PET-OMat-S (machine-learned potential) gives BaLa2CuS5 (I4/mcm, no. 140) a formation energy of -1.7 eV per atom. DFT-HSE06 predicts that Ba2CaSb2 (P-3m1, no. 164) has a formation energy of -1.1 eV per atom.